Computed values

formula & space group & system & theory & result \\
\hline
tetragonal Mn$_2$FeNi & P4mm, tetragonal & - & SevenNet-l3i5 (machine-learned potential) & V/N 10.9 Å³ per atom \\
tetragonal MgNiH$_2$ & P4/mmm, tetragonal & +1% biaxial strain in the (001) plane & r2SCAN+rVV10 & N(E) within ~0.2 eV of E$_F$ 0.169 states/eV per atom; average Fermi velocity 8.061 10⁵ m/s \\
rhombohedral Mg$_2$TiSiO$_6$ & R3, rhombohedral & - & PBEsol & ΔE$_f$ -2.95 eV atom⁻¹ \\
rhombohedral Sc$_2$RuBiO$_6$ & R3, rhombohedral & -1.5% biaxial strain in the (0001) plane & MACE-MPA-0 (machine-learned potential) & strain-induced change in total energy 3.379 meV atom⁻¹; direction-averaged in-plane stress σ$_{ip}$ (positive for tension) -2.829 GPa \\